DFT results

| formula | symmetry | system | method | remark | E<sub>f</sub> [eV] |
|---|---|---|---|---|---|
| Nb<sub>5</sub>B<sub>2</sub>As | No. 69 | neutral point defect B<sub>i</sub>, 32-atom host supercell, chemical potentials taken from the elemental phases | BEEF-vdW | doubtful: it includes the strain energy of another functional's geometry | 2.33 |